Calculated properties

HSE06-D3(BJ)//r²SCAN+rVV10 predicts that the reaction O-H* + Ti(NEtMe)4 → O-Ti(NEtMe)3* + HNEtMe (first ligand exchange) on (101)-oriented alpha-cristobalite SiO₂ with a silanol number of 4.9 OH/nm2 (all single silanols) (simulation cell of area 1.63 nm²) (remark: the saddle covers only a later part of the step) has a theoretical thin-slab Eg at the TS including surface states of 4.43 eV.
PBEsol on HSE06 geometries predicts that Zr_Hf-Si_Hf in m-HfO₂ (charge -1, spin 1/2, about C1 symmetry, nucleus: O with 1 Si at 1.67 Å and 2 Hf at 2.11 to 2.19 Å, 1.67 Å from the atom with the most spin) has a ¹⁷O hyperfine coupling (Axx + Ayy + Azz)/3 of -61.4 MHz, an anisotropic part b of the ¹⁷O hyperfine interaction (A∥ = a_iso + 2b) of -8.06 MHz, a ¹⁷O quadrupolar coupling constant CQ of -3.16 MHz and a net spin within the atom's Voronoi cell of 0.053 electrons.